Calculated properties

Calculations on orthorhombic BePd3 (Cmcm, no. 63) with RPBE (remark: not checked against measurements) yield a specific Sharvin conductance, (001) plane of 0.521 ×10¹⁵ S/m², a specific Sharvin conductance, (100) plane of 0.711 ×10¹⁵ S/m², a specific Sharvin conductance, (010) plane of 0.558 ×10¹⁵ S/m², a specific Sharvin conductance, (110) plane of 0.688 ×10¹⁵ S/m², a specific Sharvin conductance, (101) plane of 0.676 ×10¹⁵ S/m² and a specific Sharvin conductance, (011) plane of 0.513 ×10¹⁵ S/m². With DFT (PBEsol), we obtain for monoclinic Sn4Ni3 (C2/m, no. 12) (remark: not checked against measurements) a specific Sharvin conductance, (001) plane of 0.497 ×10¹⁵ S/m², a specific Sharvin conductance, (100) plane of 0.433 ×10¹⁵ S/m², a specific Sharvin conductance, (010) plane of 0.638 ×10¹⁵ S/m², a specific Sharvin conductance, (110) plane of 0.619 ×10¹⁵ S/m², a specific Sharvin conductance, (101) plane of 0.439 ×10¹⁵ S/m² and a specific Sharvin conductance, (011) plane of 0.619 ×10¹⁵ S/m². Calculations on orthorhombic Nb5B6 (Cmmm, no. 65) (cell chosen so that a < b) with DFT (PBEsol) (remark: not checked against measurements) yield a specific Sharvin conductance, (001) plane of 0.579 ×10¹⁵ S/m², a specific Sharvin conductance, (100) plane of 0.640 ×10¹⁵ S/m², a specific Sharvin conductance, (010) plane of 0.597 ×10¹⁵ S/m², a specific Sharvin conductance, (110) plane of 0.640 ×10¹⁵ S/m², a specific Sharvin conductance, (101) plane of 0.592 ×10¹⁵ S/m² and a specific Sharvin conductance, (011) plane of 0.579 ×10¹⁵ S/m². Calculations on monoclinic cobalt monogermanide with LAK (remark: not checked against measurements) yield a specific Sharvin conductance, (111) plane of 0.798 ×10¹⁵ S/m² and an orientation-averaged ballistic conductance per unit area of 0.619 ×10¹⁵ S/m². With DFT (r2SCAN), we obtain for orthorhombic Rh3Li (Imm2, no. 44) (remark: not checked against measurements) a specific Sharvin conductance, (111) plane of 1.30 ×10¹⁵ S/m² and an orientation-averaged ballistic conductance per unit area of 1.15 ×10¹⁵ S/m². Calculations on orthorhombic Nb7B4C4 (Immm, no. 71) (r2SCAN-relaxed structure, a < b < c) with DFT (r2SCAN) yield a specific Sharvin conductance, (111) plane of 0.430 ×10¹⁵ S/m². Calculations on orthorhombic OsSc3C4 (Immm, no. 71) with RPBE (remark: not checked against measurements; the lattice has imaginary phonons at 295 K in one or more functionals) yield a specific Sharvin conductance, (111) plane of 0.459 ×10¹⁵ S/m² and an orientation-averaged ballistic conductance per unit area of 0.423 ×10¹⁵ S/m². With hybrid DFT (HSE06), we obtain for Pt3Ge2 (Cmcm) (remark: not checked against measurements; the lattice has imaginary phonons at 295 K in one or more functionals) a specific Sharvin conductance, (111) plane of 0.682 ×10¹⁵ S/m² and an orientation-averaged ballistic conductance per unit area of 0.578 ×10¹⁵ S/m². With TASK, we obtain for C14 Os2Y (P63/mmc, no. 194) (remark: not checked against measurements; the lattice has imaginary phonons at 295 K in one or more functionals) a specific Sharvin conductance, (0001) plane of 0.801 ×10¹⁵ S/m², a specific Sharvin conductance, (10-10) plane of 0.588 ×10¹⁵ S/m², a specific Sharvin conductance, (11-20) plane of 0.598 ×10¹⁵ S/m², a specific Sharvin conductance, (10-11) plane of 0.688 ×10¹⁵ S/m² and an orientation-averaged ballistic conductance per unit area of 0.703 ×10¹⁵ S/m².